crystal, symmetry, system, theory, remark, result, experimental value
AlI2(ads) → AlI(ads) + I(ads) on the Mo(321) surface, -, -, rev-vdW-DF2, "this method missed its lab check; a bond is so stretched that an adsorbate may be little more than its pieces; no saddle, as the path falls straight to the products; the top lies below the separated reactants or products", "forward barrier on the proposed reaction coordinate, measured from the adsorbed reactant -0.06 eV", -
substitutional nitrogen (N_O) with additional hydrogen near the a-Al2O3/a-InGaZnO4 heterointerface, -, "in the amorphous InGaZnO4, 2.5 Å away from interface 1", DFT-HSE06, one site in one model; includes a wider rearrangement of the stack; its depth differs with its charge; the passivant doesn't stay bonded at the defect; not checked against measurements, "passivation reaction energy referenced to H2 molecules, with the Fermi level at mid-gap of amorphous InGaZnO4 (negative = exothermic) -1.94 eV", -
zinc-blende InSb, F-43m, Cr on In's site, DFT-HSE06, "an unsure finite-size correction; spin-orbit coupling matters here, and is left out; less sure for a partly filled d or f shell; this method missed its lab check", (0/−1) defect level above the top of the valence band 0.23 eV; (0/−1) defect level below the bottom of the conduction band 0.13 eV, "InSb (zincblende, F-43m): defect level above the valence band 0.07 eV (for Cr, acceptor)"
adsorbate-free Cu(111), -, "C atom (bonded to O and 2 C; one of 2 alike) of intact adsorbed acetylacetone (enol), coverage 1.14 × 10¹⁴ cm⁻²", PBEsol ΔSCF on r²SCAN+rVV10 geometries, "its lab check passed, but had no case like this", "EB(C 1s) (EF = 0, calibrated to one experimental line) 285.84 eV", -